DFT results

Q: What does r²SCAN+rVV10 give for Te<sub>2</sub>Y<sub>6</sub>Zn [Pnma, #62]?
A: The mean Bader basin volume (Y) is 23.5 Å³, the mean Bader basin volume (Zn) is 35.7 Å³ and the mean Bader basin volume (Te) is 39.7 Å³.

Q: What does r²SCAN+rVV10 give for BiBr<sub>6</sub>Sb [C2, #5]?
A: The hole density of states mass is 3.3 m_e, the effective density of valence states at 300 K is 1.5e+20 per cm³ and the distance to the next valence band is 0.48 eV.

Task: estimate the r2SCAN result for AlGaMg<sub>2</sub>Zr<sub>2</sub> [P-6m2, #187].
Answer: unscreened plasma energy of free electrons 2.35 eV, least unscreened plasma energy over polarisations 2.15 eV, lowest plasmon 15.07 eV, sunlight absorbed by an opaque piece 47 %, daylight through a 10 nm film 24 % and width of hyperbolic range 0.00 eV

Task: estimate the r2SCAN result for CuPd<sub>3</sub>Pt<sub>2</sub> [P4/mmm, #123].
Answer: magnetisation 0.16 T and spin polarisation at Fermi level -20 %